Calculated properties

According to transition-state theory on RPBE//r2SCAN+rVV10, the etch step ClF3(g) → ClF2 (near the surface, with no covalent bond to it) + F (on 1 C), where the ClF2 is held as an anion (ClF3 breaking its Cl-F bond) on free sheet of graphene (1.30 nm² cell) (remark: not checked against measurements) has a log10 of the rate of passing over the activation barrier in s⁻¹ per available site, gas reactant at 1 Torr, 25 °C of -2.5, a log10 of the rate of passing over the activation barrier in s⁻¹ per available site, gas reactant at 1 Torr, 250 °C of -0.1, a log10 of the rate of passing over the activation barrier in s⁻¹ per available site, gas reactant at 1 Torr, 600 °C of 1.4 and a log10(k/s⁻¹) from the start of the reaction path at 25 °C of 7.1.
At the transition-state theory on r2SCAN+rVV10 level, the reaction GaCH3(g) + H* → GaH(CH3)* (insertion in a surface bond) at a surface P atom on H-passivated InP(001) with a 2×2 reconstruction (each dimer carrying one hydrogen atom, supercell area 1.39 nm²) (remark: not checked against measurements) shows a log10 of the gas-surface reaction rate in s⁻¹ per free site at a reactant gas pressure of 1 Torr and 700 °C of 4.6, a lg(k/s⁻¹), adsorbed state → TS, at 400 °C of 10.4, a lg(k/s⁻¹), adsorbed state → TS, at 550 °C of 10.8 and a lg(k/s⁻¹), adsorbed state → TS, at 700 °C of 11.1.
At the transition-state theory on RPBE//r2SCAN+rVV10 level, the etch step (*O)2SiF2 + CF4(g) → (*O)SiF3 + *OCF3 (CF4 breaking the Si-O back bond; once the site has reacted with 1 HF) on amorphous SiO2 with 4.1 OH per nm² (at the Si that starts bonded to F at 1.57, F at 1.58, O at 1.60 and O at 1.61 Å, whose 1.61 Å bond breaks, 1.45 nm² cell) (remark: r2SCAN+rVV10 missed its lab check on barriers; one patch of a glass that a learned potential made; one site of one small amorphous model; the surface is metastable, as it has a lower form) shows a log₁₀[r(1 Torr, 25 °C)/s⁻¹] for reaction from the gas phase (r per free site) of -57.7, a log₁₀[r(1 Torr, 250 °C)/s⁻¹] for reaction from the gas phase (r per free site) of -32.2 and a log₁₀[r(1 Torr, 600 °C)/s⁻¹] for reaction from the gas phase (r per free site) of -18.4.
At the transition-state theory on HSE06-D3(BJ)//r2SCAN+rVV10 level, the etch step (*Ge)2(*GeH)SiF + HF(g) → (*Ge)(*GeH)SiF2 + *GeH (HF breaking the Si-Ge back bond) on Si0.5Ge0.5(100)-(2×1), with one H on each dimer atom (at the Si that starts bonded to F at 1.61, Ge at 2.38, Ge at 2.39 and Ge at 2.45 Å, whose 2.39 Å bond breaks, 1.22 nm² cell) (remark: r2SCAN+rVV10 missed its lab check on barriers; one random arrangement of the alloy) shows a log₁₀[r(1 Torr, 25 °C)/s⁻¹] for reaction from the gas phase (r per free site) of -18.1, a log₁₀[r(1 Torr, 250 °C)/s⁻¹] for reaction from the gas phase (r per free site) of -9.0, a log₁₀[r(1 Torr, 600 °C)/s⁻¹] for reaction from the gas phase (r per free site) of -4.1, a log₁₀[k(25 °C)/s⁻¹] for reaction from the adsorbed complex of -13.6, a log₁₀[k(250 °C)/s⁻¹] for reaction from the adsorbed complex of -2.6 and a log₁₀[k(600 °C)/s⁻¹] for reaction from the adsorbed complex of 3.3.
At the transition-state theory on RPBE//r2SCAN+rVV10 level, the reaction Si-H* + SiH2I2 → Si-SiH2I* + HI (ligand exchange on a hydrogen-ended surface) on Si(100)-2×1 with both atoms of every dimer capped by a single H (1.18 nm² surface cell) (remark: not checked against measurements) shows a log10 of the gas-surface reaction rate in s⁻¹ per free site at a reactant gas pressure of 1 Torr and 100 °C of -29.7, a log10 of the gas-surface reaction rate in s⁻¹ per free site at a reactant gas pressure of 1 Torr and 200 °C of -23.2, a log10 of the gas-surface reaction rate in s⁻¹ per free site at a reactant gas pressure of 1 Torr and 300 °C of -19.0 and a log10 of the gas-surface reaction rate in s⁻¹ per free site at a reactant gas pressure of 1 Torr and 400 °C of -16.0.
According to transition-state theory on rev-vdW-DF2//r2SCAN+rVV10, the etch step (*Ge)3GeCl + NH3(g) → (*Ge)3Ge(NH2) + HCl(g) (NH3 replacing Cl) on Cl-terminated Ge(111) (one Cl per surface Ge atom) (1.25 nm² surface cell) (remark: r2SCAN+rVV10 missed its lab check on barriers; other bonds change too) has a log₁₀[r(1 Torr, 25 °C)/s⁻¹] for reaction from the gas phase (r per free site) of -6.4, a log₁₀[r(1 Torr, 250 °C)/s⁻¹] for reaction from the gas phase (r per free site) of -3.0, a log₁₀[r(1 Torr, 600 °C)/s⁻¹] for reaction from the gas phase (r per free site) of -1.0 and a log₁₀[k(25 °C)/s⁻¹] for reaction from the adsorbed complex of 0.5.
According to transition-state theory on RPBE//r2SCAN+rVV10, the etch step (*N)2(*NH)SiH + H2O(g) → (*N)2SiH(OH)···*NH2 (H2O adding across the Si-N back bond (to *NH)) on (0001) surface of β-Si3N4 terminated by NH2 (6.0 nm⁻²) and NH (6.0 nm⁻²) (1.50 nm² surface cell) (remark: r2SCAN+rVV10 missed its lab check on barriers) has a log₁₀[r(1 Torr, 25 °C)/s⁻¹] for reaction from the gas phase (r per free site) of -27.2, a log₁₀[r(1 Torr, 250 °C)/s⁻¹] for reaction from the gas phase (r per free site) of -14.7 and a log₁₀[r(1 Torr, 600 °C)/s⁻¹] for reaction from the gas phase (r per free site) of -8.0.
At the transition-state theory on HSE06-D3(BJ)//r2SCAN+rVV10 level, the reaction H(g) + H* → H2(g) (abstraction by a radical) at a surface N adatom on 2×2-reconstructed GaN(0001) surface with N adatoms and H coverage (1.05 nm² surface cell) (remark: r2SCAN+rVV10 missed its lab check on barriers) shows a log10 of the gas-surface reaction rate in s⁻¹ per free site at a reactant gas pressure of 1 Torr and 700 °C of 3.4, a log10 of the gas-surface reaction rate in s⁻¹ per free site at a reactant gas pressure of 1 Torr and 900 °C of 3.8 and a log10 of the gas-surface reaction rate in s⁻¹ per free site at a reactant gas pressure of 1 Torr and 1100 °C of 4.1.
According to transition-state theory on r2SCAN+rVV10, the reaction H(g) + F* → HF(g) (abstraction by a radical) at a surface C atom on otherwise H-covered 4H-SiC(000-1) (a neighbouring C bears H, 0.98 nm² cell) (remark: this method missed its lab check on barriers) has a log10 of the pseudo-first-order rate constant (s⁻¹) for reaction of a free site with the gas at 1 Torr and 1100 °C of 4.7, a log10 of the pseudo-first-order rate constant (s⁻¹) for reaction of a free site with the gas at 1 Torr and 1350 °C of 5.0 and a log10 of the pseudo-first-order rate constant (s⁻¹) for reaction of a free site with the gas at 1 Torr and 1600 °C of 5.2.
At the transition-state theory on HSE06-D3(BJ)//r2SCAN+rVV10 level, the reaction Al(CH3)3(g) + H* → Al(CH3)2* + CH4(g) (exchange with a surface group; the molecule's C atom bonds to the surface group's H atom, and the rest of the molecule stays on the surface) at a surface N atom on H-covered AlN(000-1) (H on three top atoms in four, 1.00 nm² cell) (remark: not checked against measurements) shows a log10 of the gas-surface reaction rate in s⁻¹ per free site at a reactant gas pressure of 1 Torr and 1100 °C of 3.1, a log10 of the gas-surface reaction rate in s⁻¹ per free site at a reactant gas pressure of 1 Torr and 1350 °C of 2.6, a log10 of the gas-surface reaction rate in s⁻¹ per free site at a reactant gas pressure of 1 Torr and 1600 °C of 2.3, a lg(k/s⁻¹), adsorbed state → TS, at 1100 °C of 8.6, a lg(k/s⁻¹), adsorbed state → TS, at 1350 °C of 9.3 and a lg(k/s⁻¹), adsorbed state → TS, at 1600 °C of 9.9.
At the transition-state theory on RPBE//r2SCAN+rVV10 level, the reaction AsH3(g) → AsH2* + H* (dissociative adsorption; AsH2 goes to the Al atom and H to the As atom) at two bonded surface atoms (bare Al and bare As) on clean AlAs(110) (1.36 nm² cell) (remark: r2SCAN+rVV10 missed its lab check on barriers; a higher saddle may lie on the way) shows a log10 of the gas-surface reaction rate in s⁻¹ per free site at a reactant gas pressure of 1 Torr and 400 °C of -3.3, a log10 of the gas-surface reaction rate in s⁻¹ per free site at a reactant gas pressure of 1 Torr and 550 °C of -2.1 and a log10 of the gas-surface reaction rate in s⁻¹ per free site at a reactant gas pressure of 1 Torr and 700 °C of -1.3.
At the transition-state theory on RPBE//r2SCAN+rVV10 level, the reaction O-MoCl4* + H2O → O-MoCl3(OH)* + HCl (co-reactant's ligand exchange; following O-H* + MoCl5 → O-MoCl4* + HCl; the grafted Mo is bonded to one O of the surface) on hydroxylated α-Al2O3(0001), with 15.3 bridging OH per nm² (1.37 nm² cell) (remark: r2SCAN+rVV10 missed its lab check on barriers; the products lie above the transition state) shows a log10 of the gas-surface reaction rate in s⁻¹ per free site at a reactant gas pressure of 1 Torr and 100 °C of -3.3, a log10 of the gas-surface reaction rate in s⁻¹ per free site at a reactant gas pressure of 1 Torr and 200 °C of -2.2, a log10 of the gas-surface reaction rate in s⁻¹ per free site at a reactant gas pressure of 1 Torr and 300 °C of -1.5, a log10 of the gas-surface reaction rate in s⁻¹ per free site at a reactant gas pressure of 1 Torr and 400 °C of -1.0, a lg(k/s⁻¹), adsorbed state → TS, at 100 °C of 4.1 and a lg(k/s⁻¹), adsorbed state → TS, at 200 °C of 5.8.